Simulation summary

| crystal | case | theory | remark | Cu 2p3/2 BE (vs. EF, one-point calibration to experiment) [eV] | ΔBE(Cu 2p3/2) vs. the substrate peak [eV] |
|---|---|---|---|---|---|
| clean (111) surface of copper | surface Cu atom (bonded to 9 Cu, and to 2 C of the adsorbate; 0.1 Å above the adsorbate-free surface's top heavy atom) beside the adsorbed product of the step RuCp2 → Ru(C5H5)* + C5H5*, at a coverage of 1.14/nm² | RPBE ΔSCF on r²SCAN+rVV10 geometries | its lab check passed, but had no case like this; the product may have lower forms | 932.72 | -0.09 |